Simulation summary

Crystal & Symmetry & Theory & Remark & Formation energy [eV/atom] \\
\hline
tetragonal Mn$_{2}$IrCo$_{2}$PdGa$_{2}$ & P$\bar{4}$m2, no. 115 & DFT (r2SCAN) & - & -0.43 \\
Cd7Sn2 & P-31m & DFT (r2SCAN) & - & 0.08 \\
NbWMoSe6 & Cm & DFT (r2SCAN) & doubtful: it includes the strain energy of another functional's geometry & -0.77 \\
tetragonal Mn$_{3}$Ag$_{2}$ & I4/mmm, no. 139 & hybrid DFT (HSE06) & - & 0.13 \\
rhombohedral CaAu$_{4}$In$_{2}$Sn & R$\bar{3}$m, no. 166 & hybrid DFT (HSE06) & - & -0.31 \\
CsAgF6 & R-3 & PET-MAD-S 1.6 (machine-learned potential) & - & -1.49 \\
trigonal H$_{2}$Zn$_{2}$O$_{3}$ & P$\bar{3}$m1, no. 164 & r²SCAN+rVV10 & - & -1.37 \\
tetragonal Mn$_{2}$Co$_{2}$Pd$_{2}$GaAl & P$\bar{4}$m2, no. 115 & hybrid DFT (HSE06) & - & -0.63 \\
tetragonal Hf$_{4}$Mn & I4/m, no. 87 & OFR2 & - & -0.06 \\
Ga4Tl4SeSTe6 & Pm & DFT-PBEsol & - & -0.24 \\
tetragonal NiCo$_{3}$ & P4/nmm, no. 129 & PET-OMat-S (machine-learned potential) & - & 0.01 \\
monoclinic Ca$_{2}$SiTe$_{4}$ & P2$_{1}$/m, no. 11 & MACE-MPA-0+D3(BJ) (machine-learned potential) & - & -0.90 \\
trigonal Ti$_{6}$N$_{6}$TeS$_{2}$ & P$\bar{3}$1m, no. 162 & DFT-PBEsol & - & -1.38 \\
tetragonal Mg$_{2}$Hg$_{3}$S$_{5}$ & I$\bar{4}$m2, no. 119 & WC & - & -0.87 \\
tetragonal U$_{2}$NBiSe$_{2}$ & P$\bar{4}$m2, no. 115 & DFT (r2SCAN) & - & -0.72 \\
rhombohedral PbOsF$_{6}$ & R$\bar{3}$, no. 148 & r²SCAN-L & doubtful: it includes the strain energy of another functional's geometry & -2.04 \\
ilmenite-type MgSnO$_{3}$ & - & DFT (r2SCAN) & - & -2.35 \\
tetragonal ZrNi$_{2}$Al$_{5}$ & I4/mmm, no. 139 & BLYP & - & -0.60 \\
rhombohedral In$_{3}$AlSb$_{4}$ & R$\bar{3}$m, no. 166 & MS-B86bl & doubtful: it includes the strain energy of another functional's geometry & 0.02 \\
Al3S4 & Cmmm & DFT (r2SCAN) & - & -1.04 \\
orthorhombic LuZrNO$_{2}$ & Imma, no. 74 & WC & doubtful: it includes the strain energy of another functional's geometry & -2.69 \\
MgHg3Se3Te & Amm2 & r²SCAN-L & - & -0.43 \\
rhombohedral InPS$_{2}$ & R$\bar{3}$m, no. 166 & DFT-PBEsol & - & -0.01 \\
orthorhombic Ti$_{5}$SnGa$_{2}$O$_{2}$ & Amm2, no. 38 & DFT-PBEsol & - & -1.23 \\
tetragonal YIr$_{2}$GeP & I4mm, no. 107 & OFR2 & doubtful: it includes the strain energy of another functional's geometry & -0.86 \\
monoclinic Cu$_{2}$CdSnSTe$_{3}$ & Cm, no. 8 & hybrid DFT (HSE06) & doubtful: it includes the strain energy of another functional's geometry & -0.37 \\
trigonal Cd$_{2}$Zn$_{4}$S$_{3}$Se$_{3}$ & P3m1, no. 156 & PET-MAD-S 1.6+D3(BJ) (machine-learned potential) & - & -0.85 \\
LaRu2CP & Cmcm & OFR2 & doubtful: it includes the strain energy of another functional's geometry & -0.71 \\
monoclinic ThSnTe$_{3}$ & P2$_{1}$/m, no. 11 & MACE-MPA-0 (machine-learned potential) & - & -0.85 \\
tetragonal CaPd$_{2}$GeSi & P4/nmm, no. 129 & hybrid DFT (HSE06) & - & -0.80 \\
Mg4Hg4TeSSe6 & Cm & MACE-MPA-0 (machine-learned potential) & - & -0.70 \\
orthorhombic NbTa$_{3}$B$_{4}$ & Pmm2, no. 25 & DFT-PBEsol & - & -0.86 \\